Calculated properties

Hf4NbAl3 (P4/mmm, No. 123); r2SCAN; ε″ (interband, 3 eV) 20; ε″ (interband, 5 eV) 7.3
ZrAu2Al2 (P4/nmm); r2SCAN; ε″ (interband, 3 eV) 18; ε″ (interband, 5 eV) 7.4
Sn6SbAs2Te3 (C2/m, No. 12); r2SCAN+rVV10; ε″ (interband, 0.5 eV) 54; ε″ (interband, 0.75 eV) 12; ε″ (interband, 1 eV) 9.8; ε″ (interband, 1.25 eV) 32; ε″ (interband, 1.5 eV) 68; ε″ (interband, 2 eV) 33
NiSbAs (P2/m, No. 10); r2SCAN; ε″ (interband, 3 eV) 21; ε″ (interband, 5 eV) 7.2
TaGa2Al (I-4m2, No. 119); r2SCAN; ε″ (interband, 0.5 eV) 4.8; ε″ (interband, 0.75 eV) 8.8; ε″ (interband, 1 eV) 14; ε″ (interband, 1.25 eV) 13; ε″ (interband, 1.5 eV) 13; ε″ (interband, 2 eV) 25
LiPb2SbS4 (Imma, No. 74); r2SCAN; ε″ (interband, 3 eV) 16; ε″ (interband, 5 eV) 8.9
thallium monotelluride (I4/mcm, No. 140); r2SCAN+rVV10; ε″ (interband, 0.5 eV) 23; ε″ (interband, 0.75 eV) 16; ε″ (interband, 1 eV) 7.9; ε″ (interband, 1.25 eV) 11; ε″ (interband, 1.5 eV) 19; ε″ (interband, 2 eV) 20
MnCuAuGa (F-43m); r2SCAN; ε″ (interband, 3 eV) 13; ε″ (interband, 5 eV) 8.7
BaMgPd (Pnma, No. 62); r2SCAN; ε″ (interband, 3 eV) 8.6; ε″ (interband, 5 eV) 3.3
Ba2MnS4 (I4/mmm, No. 139); r2SCAN+rVV10; ε″ (interband, 0.5 eV) 5.8; ε″ (interband, 0.75 eV) 4.5; ε″ (interband, 1 eV) 3.9; ε″ (interband, 1.25 eV) 4.7; ε″ (interband, 1.5 eV) 4.4; ε″ (interband, 2 eV) 4.5
Y2Ga3Si2 (C2/m, No. 12); r2SCAN; ε″ (interband, 0.5 eV) 46; ε″ (interband, 0.75 eV) 40; ε″ (interband, 1 eV) 46; ε″ (interband, 1.25 eV) 43; ε″ (interband, 1.5 eV) 38; ε″ (interband, 2 eV) 30
PtZn2 (Cmcm); r2SCAN; ε″ (interband, 3 eV) 8.5; ε″ (interband, 5 eV) 8.4